HSE06 gives the (110) surface of Hf2Ti3CN4 (I4mm) (8.7 Å film) (remark: doubtful: it includes the strain energy of another functional's geometry) a specific surface energy of 1.39 J m-2.
HSE12 predicts that the (100) face of rubidium calcium trichloride (#127) (film thickness 7.4 Å) has a VBM depth below vacuum of 8.15 eV.
PBEsol gives arsenic replacing bismuth in Bi1 In1 Mn2 O6 (#146) (sublattice concentration 1/4) a total magnetic moment per cell of 32 μB and a largest local spin magnetic moment μ_spin of 3.641 μB.
LDA predicts that the (100) surface of PdNiAu6 (I4/mmm) (10.1 Å film) has a WF of 5.35 eV.
r2SCAN predicts that phosphorus replacing sulfur in Ac2 H4 S1 (#166) (sublattice concentration 1/7) has a total magnetic moment per cell of 1 μB and a largest local spin magnetic moment μ_spin of 0.595 μB.
HSE06+D3 predicts that I2 O2 Zr1 (#2) has a volume of 27.8 Å3/atom.
HSE06 predicts that In3 Li4 Sc1 Te8 (#12) has an alloy formation enthalpy from the Pnnm parent compounds LiScTe2 and LiInTe2 of 8.937 meV per atom.
LDA gives InSe2 (C2/m) a volume of 24.8 Å3/atom.
DD-r2SCANH gives neutral lithium on the titanium site in Li1 N1 O1 Ti1 (#59) (cell size N_atoms = 32) a calculated HOMO-LUMO gap of 0.000 eV.
MACE-MPA-0 (machine-learned potential) predicts that N substituting for C (site 1 of 3) in Nb2V2C3 (R3m) (1 in 12) has a ΔE_sub of -0.84 eV.
PBEsol predicts that Ag1 Au1 In1 Y1 (#216) has a volume of 20.3 Å3/atom.
r2SCAN predicts that Zr3MoRu2Si3 (Amm2) has an E_form of -0.93 eV/atom.
OFR2 predicts that a neutral platinum-site vacancy (site 2 of 5) in Ag5 Pt7 (#25) (platinum-rich, 36 atoms/cell) (remark: doubtful: it includes the strain energy of another functional's geometry) has a defect formation enthalpy ΔHf of 1.02 eV.
r2SCAN predicts that the (001) surface of FeCoNi3 (Cmcm) (5.2 Å film) has a mean nearest-neighbor separation of 2.419 angstrom, a slab thickness between the outermost nuclei of 3.475 angstrom and a minimum distance between any two atoms of 2.393 angstrom.
HSE06 gives the (001) face of Pt1 Sb1 Te1 (#198) (film thickness 6.5 Å) a WF of 4.67 eV.
PBEsol0 gives a neutral Sr-on-Cd antisite in Sr2CdO3 (Imm2) (30-atom cell) a calculated maximum gap around the Fermi energy of 3.906 eV and a calculated HOMO-LUMO gap of 3.906 eV.
HSE12s gives the (010) face of Al1 Zn1 Zr2 (#38) (film thickness 8.4 Å) (remark: doubtful: it includes the strain energy of another functional's geometry) a specific surface energy of 1.87 J m-2.
PBEsol predicts that potassium replacing lanthanum in Fe1 In8 La2 (#123) (sublattice concentration 1/8) (remark: not the ground state) has a DOS near EF (about ±0.4 eV) of 0.639 states/eV per atom, a spin polarization near the Fermi level of -31.01 % and a largest local spin magnetic moment μ_spin of 1.844 μB.
r2SCAN+rVV10+SOC gives the (110) face of Ge4 Ir1 Pt1 (#141) (film thickness 4.2 Å) (remark: doubtful: it includes the strain energy of another functional's geometry) a specific surface energy of 1.22 J m-2.
PBEsol predicts that nitrogen replacing oxygen (site 3 of 3) in Li1 O6 Pb2 Ru1 (#14) (sublattice concentration 1/24) (remark: doubtful) has a ΔE_sub of 3.20 eV.
r2SCAN gives Ag2 Ca4 Ga1 (#166) a DOS near EF (about ±0.2 eV) of 0.524 states/eV per atom.
HSE06 gives a neutral tellurium-site vacancy in Na6 O1 Te2 (#164) (cell size N_atoms = 27) a calculated maximum gap around the Fermi energy of 1.348 eV and a calculated HOMO-LUMO gap of 0.481 eV.
LDA gives a neutral interstitial hydrogen atom in Al1 Pd3 (#127) (cell size N_atoms = 32) a DOS near EF (about ±0.4 eV) of 0.503 states/eV per atom.
r2SCAN gives the (10-10) face of Ga2 In1 Rh1 Sc4 (#166) (film thickness 5.5 Å) a mean nearest-neighbor separation of 2.749 angstrom, a slab thickness between the outermost nuclei of 4.405 angstrom and a minimum distance between any two atoms of 2.506 angstrom.